Computed values

Cr2AlC [R3m], Ti substituting for Cr (site 2 of 2), 1 in 14 by HSE -> ΔE_sub -2.10 eV
phi-Al₁₀Mn₃, Ni_Al (12-fold site), 1-in-20 replacement by GGA-PBEsol -> ΔE_sub -0.35 eV
Ag₃NaK₂C₆N₆ [P3̄1m, no. 162], neutral Vac_Ag, 36-atom supercell, referenced to the pure elements by GGA-PBEsol -> defect formation enthalpy ΔH_f 1.98 eV
AgNiPt₂(110) [P4/mmm, no. 123], 3.9 Å thick layer by optPBE-vdW -> near-Fermi-level density of states (DOS, window half-width ≈ 0.2 eV) 1.534 states/eV per atom, spin polarization ratio near the Fermi energy -43.36 %, largest single-site spin moment (m_max) 0.769 Bohr magnetons
Sn₄PdRhCa₂ [Amm2, no. 38], Ag_Rh, 1-in-4 replacement by r²SCAN -> ΔE_sub 1.32 eV
Ag₅Zr₃(110) [P4/mmm, no. 123], 9.4 Å thick layer by HISS (remark: doubtful: it includes the strain energy of another functional's geometry) -> E_surf 1.30 J/m2
CoMn₂V [Fm3̄m, no. 225] by MACE-MPA-0 (machine-learned potential) -> longitudinal sound velocity v_l (polycrystalline) 4.848 km/s, transverse sound velocity v_t of the polycrystalline aggregate 2.876 km/s, elastic Debye temperature θ_D 415.9 K
CuS₂C₂O₆F₆ [P1̄, no. 2] by rVV10 -> net spin moment 0.06 μB/atom
Mg2Zn5O7 [Imm2], neutral Zn vacancy (site 1 of 3), 28-atom cell by r²SCAN -> total spin moment per cell 2 Bohr magnetons, largest single-site spin moment (m_max) 0.381 Bohr magnetons
V2Te3, Bi substituting for Te (site 1 of 3) in a sheet, 5.56% Bi by r²SCAN -> thickness between the outermost atoms 4.751 Å, average distance from the dopant site to its 3 nearest neighbors 2.845 Å, change in the in-plane area per atom -0.848 %
CoRhMgSi [F4̄3m, no. 216] by r²SCAN -> near-Fermi-level density of states (DOS, window half-width ≈ 0.4 eV) 0.411 states/eV per atom
Rb2RhF6 [P-3m1], (11-20) surface, 11.8 Å film by SevenNet-l3i5 (machine-learned potential) -> E_surf 0.27 J/m2
NH₄At [P4̄3m, no. 215], P_N, 1-in-8 replacement by r²SCAN -> ΔE_sub 2.08 eV
CoCaSb₂, (101)-oriented slab, ≈8-Å-thick layer with the outermost Sb substituted by Bi, indices in the ordered crystal's lattice basis by r²SCAN -> net spin moment 0.28 μB/atom
IrNaCs₂Cl₆ [P3̄m1, no. 164], Se_Cl, 1-in-18 replacement by HSE -> theoretical largest energy gap near the Fermi level 1.635 eV, theoretical HOMO-LUMO energy gap ΔE_HL 1.387 eV, total spin moment per cell 1 Bohr magnetons, largest single-site spin moment (m_max) 0.440 Bohr magnetons
Ag₄Pt₅(110) [I4/mmm, no. 139], 12.0 Å thick layer by HSE -> near-Fermi-level density of states (DOS, window half-width ≈ 0.2 eV) 0.504 states/eV per atom
CdY₂Se₄ [I4₁/amd, no. 141], S_Se, 1-in-16 replacement by HSE -> theoretical largest energy gap near the Fermi level 1.510 eV, theoretical HOMO-LUMO energy gap ΔE_HL 1.510 eV
SiP₂O₇ [P2₁/c, no. 14], Ga_Si, 1-in-4 replacement by HSE -> theoretical largest energy gap near the Fermi level 6.809 eV, theoretical HOMO-LUMO energy gap ΔE_HL 0.000 eV, total spin moment per cell 1 Bohr magnetons, largest single-site spin moment (m_max) 0.099 Bohr magnetons
MnCa₂O₄, (010)-oriented slab, ≈14-Å-thick layer with the outermost Ca substituted by Pb, indices in the ordered crystal's lattice basis by HSE -> net spin moment 0.43 μB/atom
AlIrTiMg(110) [F4̄3m, no. 216], 4.4 Å thick layer by HSE (remark: doubtful: it includes the strain energy of another functional's geometry) -> E_surf 1.71 J/m2
Co₂RbSe₂(101) [I4/mmm, no. 139], 3.7 Å thick layer by HSE (remark: doubtful) -> work function φ 4.10 eV
Nb2WCrC2 [P4mm], (110) surface, 11.1 Å film by r²SCAN -> average nearest-neighbor distance 2.064 Å, z_max − z_min of the slab's atomic positions 9.253 Å, shortest interatomic distance 1.921 Å
Zn₂CaSi₂(100) [I4/mmm, no. 139], 4.2 Å thick layer by LDA (remark: doubtful) -> near-Fermi-level density of states (DOS, window half-width ≈ 0.2 eV) 0.409 states/eV per atom
SrSbO2Cl [P21/m], (010) surface, 6.2 Å film by SevenNet-0 (machine-learned potential) -> E_surf 0.39 J/m2